DFT results

Task: estimate the DFT (r2SCAN) result for Al<sub>2</sub>N<sub>2</sub>O<sub>3</sub>SiSr (space group No. 19).
Answer: dE_g/dP 78.1 meV/GPa, theoretical hydrostatic deformation potential of the gap (dE_g/dlnV) -9.68 eV, theoretical V(∂E<sub>g</sub>^dir/∂V) -9.68 eV and bulk modulus under hydrostatic loading 124 GPa

Q: What does DFT (r2SCAN) give for N<sub>2</sub>S<sub>3</sub>Sc<sub>4</sub> (space group No. 12)?
A: The dE_g/dP is -33.3 meV/GPa, the theoretical hydrostatic deformation potential of the gap (dE_g/dlnV) is 3.28 eV, the theoretical V(∂E<sub>g</sub>^dir/∂V) is 3.52 eV and the bulk modulus under hydrostatic loading is 98.7 GPa.

Task: estimate the DFT (r2SCAN) result for cubic BaF2 (space group Fm-3m).
Answer: dE_g/dP 69.6 meV/GPa, theoretical hydrostatic deformation potential of the gap (dE_g/dlnV) -4.25 eV, theoretical V(∂E<sub>g</sub>^dir/∂V) -4.89 eV and bulk modulus under hydrostatic loading 61.1 GPa
Experimentally, BaF2 (Fm-3m) has a bulk modulus of 57.8 GPa (frankdicksonite, single crystal, 298 K, adiabatic).

Task: estimate the r²SCAN+U result for MgCoFe<sub>4</sub>O<sub>8</sub> (magnesium cobalt iron oxide) (space group No. 160).
Answer: dE_g/dP -18.2 meV/GPa, theoretical hydrostatic deformation potential of the gap (dE_g/dlnV) 3.32 eV, theoretical V(∂E<sub>g</sub>^dir/∂V) 1.39 eV, d ln μ/d ln V of the magnetic moment μ 0.14 and bulk modulus under hydrostatic loading 182 GPa

Q: What does DFT (r2SCAN) give for BiInF6 (space group R-3)?
A: The dE_g/dP is 78.4 meV/GPa, the theoretical hydrostatic deformation potential of the gap (dE_g/dlnV) is -0.52 eV, the theoretical V(∂E<sub>g</sub>^dir/∂V) is 0.05 eV and the bulk modulus under hydrostatic loading is 6.6 GPa.

Task: estimate the r²SCAN+U result for NiO<sub>10</sub>Ta<sub>2</sub>Te<sub>2</sub> (space group No. 2).
Answer: dE_g/dP -0.3 meV/GPa, theoretical hydrostatic deformation potential of the gap (dE_g/dlnV) 0.03 eV, theoretical V(∂E<sub>g</sub>^dir/∂V) 0.10 eV, d ln μ/d ln V of the magnetic moment μ 0.00 and bulk modulus under hydrostatic loading 73.7 GPa

Task: estimate the r²SCAN+rVV10 result for CrSbSe<sub>3</sub> (space group No. 11).
Answer: dE_g/dP -84.7 meV/GPa, theoretical hydrostatic deformation potential of the gap (dE_g/dlnV) 2.69 eV, theoretical V(∂E<sub>g</sub>^dir/∂V) 1.65 eV, d ln μ/d ln V of the magnetic moment μ 0.22 and bulk modulus under hydrostatic loading 31.7 GPa

Q: What does DFT (r2SCAN) give for laurionite-type HIOPb?
A: The dE_g/dP is 49.4 meV/GPa, the theoretical hydrostatic deformation potential of the gap (dE_g/dlnV) is -1.21 eV, the theoretical V(∂E<sub>g</sub>^dir/∂V) is -1.48 eV and the bulk modulus under hydrostatic loading is 24.5 GPa.

Task: estimate the DFT (r2SCAN) result for Nd<sub>2</sub>O<sub>6</sub>Te (space group No. 19) (remark: 4f levels left out).
Answer: dE_g/dP 42.9 meV/GPa, theoretical hydrostatic deformation potential of the gap (dE_g/dlnV) -5.51 eV, theoretical V(∂E<sub>g</sub>^dir/∂V) -5.82 eV and bulk modulus under hydrostatic loading 128 GPa

Q: What does r²SCAN+U give for BiCu<sub>3</sub>Co<sub>4</sub>O<sub>12</sub> (bismuth copper cobalt oxide) (space group No. 204)?
A: The dE_g/dP is 0.1 meV/GPa, the theoretical hydrostatic deformation potential of the gap (dE_g/dlnV) is -0.03 eV, the theoretical V(∂E<sub>g</sub>^dir/∂V) is -0.03 eV and the bulk modulus under hydrostatic loading is 243 GPa.

Task: estimate the r²SCAN+U result for NaCoInF6 (space group P-31c).
Answer: dE_g/dP -0.2 meV/GPa, theoretical hydrostatic deformation potential of the gap (dE_g/dlnV) 0.01 eV, theoretical V(∂E<sub>g</sub>^dir/∂V) 0.26 eV, d ln μ/d ln V of the magnetic moment μ 0.00 and bulk modulus under hydrostatic loading 37.7 GPa

Q: What does DFT (r2SCAN) give for Ca3RhO6 (space group R-3)?
A: The dE_g/dP is 11.0 meV/GPa, the theoretical hydrostatic deformation potential of the gap (dE_g/dlnV) is -1.24 eV, the theoretical V(∂E<sub>g</sub>^dir/∂V) is -0.44 eV, the d ln μ/d ln V of the magnetic moment μ is 0.12 and the bulk modulus under hydrostatic loading is 113 GPa.

Q: What does r²SCAN+rVV10 give for Cl<sub>2</sub>H<sub>6</sub>N<sub>2</sub>Pt (space group No. 2)?
A: The dE_g/dP is -40.4 meV/GPa, the theoretical hydrostatic deformation potential of the gap (dE_g/dlnV) is 0.80 eV, the theoretical V(∂E<sub>g</sub>^dir/∂V) is 0.80 eV and the bulk modulus under hydrostatic loading is 19.7 GPa.

Task: estimate the DFT (r2SCAN) result for Rb2AuH3 (space group C2/c).
Answer: dE_g/dP 13.1 meV/GPa, theoretical hydrostatic deformation potential of the gap (dE_g/dlnV) -0.14 eV, theoretical V(∂E<sub>g</sub>^dir/∂V) 0.59 eV and bulk modulus under hydrostatic loading 11.0 GPa

Task: estimate the DFT (r2SCAN) result for B<sub>15</sub>BaK<sub>7</sub>Lu<sub>2</sub>O<sub>30</sub> (space group No. 155).
Answer: dE_g/dP 7.8 meV/GPa, theoretical hydrostatic deformation potential of the gap (dE_g/dlnV) -0.46 eV, theoretical V(∂E<sub>g</sub>^dir/∂V) -0.42 eV and bulk modulus under hydrostatic loading 58.9 GPa

Task: estimate the DFT (r2SCAN) result for ordered Mg<sub>0.75</sub>Zn<sub>0.25</sub>O (space group No. 123).
Answer: dE_g/dP 32.9 meV/GPa, theoretical hydrostatic deformation potential of the gap (dE_g/dlnV) -5.70 eV, theoretical V(∂E<sub>g</sub>^dir/∂V) -8.90 eV and bulk modulus under hydrostatic loading 173 GPa